{"formula": "tetragonal Zn₂NiSc₃", "sg": "No. 123", "case": "(110)-oriented surface, 4.6 Å slab", "xc": "hybrid DFT (HSE06)", "near-Fermi-level density of states (DOS, window half-width ≈ 0.2 eV) [states/eV per atom]": 0.799}
{"formula": "TiZnGa", "sg": "P-6m2", "case": "(11-20) surface, 16.7 Å film", "xc": "rev-vdW-DF2", "near-Fermi-level density of states (DOS, window half-width ≈ 0.2 eV) [states/eV per atom]": 0.544}
{"formula": "β-molybdenum monoboride", "sg": "No. 63", "case": "(100)-oriented surface, 7.8 Å slab", "xc": "AM05", "near-Fermi-level density of states (DOS, window half-width ≈ 0.2 eV) [states/eV per atom]": 0.630}
{"formula": "hexagonal Cu₂NiCo₃", "sg": "No. 187", "case": "(112̄0)-oriented surface, 6.2 Å slab", "xc": "HISS", "remark": "doubtful: the cells may be in different spin or electronic states, so their differences needn't come from the stated change", "near-Fermi-level density of states (DOS, window half-width ≈ 0.2 eV) [states/eV per atom]": 0.210, "spin polarization P close to the Fermi level [%]": -8.92}
{"formula": "YCu2Ga2", "sg": "P4/nmm", "case": "(100) surface, 6.1 Å film", "xc": "r2SCAN+SOC", "near-Fermi-level density of states (DOS, window half-width ≈ 0.2 eV) [states/eV per atom]": 0.627}
{"formula": "hexagonal In₂Rh₄LaCa", "sg": "No. 187", "case": "(112̄0)-oriented surface, 4.5 Å slab", "xc": "DFT (r2SCAN)", "near-Fermi-level density of states (DOS, window half-width ≈ 0.2 eV) [states/eV per atom]": 0.756}
{"formula": "trigonal PdRh₂Mg₆", "sg": "No. 164", "case": "(0001)-oriented surface, 16.9 Å slab", "xc": "hybrid DFT (HSE06)", "near-Fermi-level density of states (DOS, window half-width ≈ 0.2 eV) [states/eV per atom]": 0.251}
{"formula": "orthorhombic GaY₂Si₂", "sg": "No. 71", "case": "(100)-oriented surface, 6.0 Å slab", "xc": "r2SCAN+D3(BJ)", "near-Fermi-level density of states (DOS, window half-width ≈ 0.2 eV) [states/eV per atom]": 0.666}
{"formula": "tetragonal InZn₂Au₂", "sg": "No. 127", "case": "(100)-oriented surface, 7.8 Å slab", "xc": "hybrid DFT (HSE06)", "near-Fermi-level density of states (DOS, window half-width ≈ 0.2 eV) [states/eV per atom]": 0.280}
{"formula": "monoclinic Mo₄W₂TaTi₂", "sg": "No. 12", "case": "(100)-oriented surface, 19.1 Å slab", "xc": "DFT (PBEsol)", "near-Fermi-level density of states (DOS, window half-width ≈ 0.2 eV) [states/eV per atom]": 0.831}
{"formula": "tetragonal NiCo₂Fe", "sg": "No. 99", "case": "(110)-oriented surface, 5.2 Å slab", "xc": "BEEF-vdW", "near-Fermi-level density of states (DOS, window half-width ≈ 0.2 eV) [states/eV per atom]": 1.046, "spin polarization P close to the Fermi level [%]": -75.63, "largest local spin magnetic moment μ_spin [μB]": 2.888}
{"formula": "MnAuAg", "sg": "I4mm", "xc": "HSEsol", "near-Fermi-level density of states (DOS, window half-width ≈ 0.2 eV) [states/eV per atom]": 0.297, "spin polarization P close to the Fermi level [%]": -21.21, "largest local spin magnetic moment μ_spin [μB]": 4.341}
{"formula": "monoclinic GaMgAs", "sg": "No. 5", "case": "(001)-oriented surface, 15.0 Å slab", "xc": "DFT (r2SCAN)", "near-Fermi-level density of states (DOS, window half-width ≈ 0.2 eV) [states/eV per atom]": 0.049}
{"formula": "PdAg4Sn", "sg": "C2/m", "xc": "DFT (PBEsol)", "near-Fermi-level density of states (DOS, window half-width ≈ 0.2 eV) [states/eV per atom]": 0.322}
{"formula": "tetragonal MoTa₈", "sg": "No. 139", "case": "(101)-oriented surface, 12.3 Å slab", "xc": "SG4", "remark": "doubtful", "near-Fermi-level density of states (DOS, window half-width ≈ 0.2 eV) [states/eV per atom]": 1.063}
{"formula": "orthorhombic AlIn₂", "sg": "No. 70", "case": "(010)-oriented surface, 7.2 Å slab", "xc": "DFT (PBEsol)", "near-Fermi-level density of states (DOS, window half-width ≈ 0.2 eV) [states/eV per atom]": 0.520}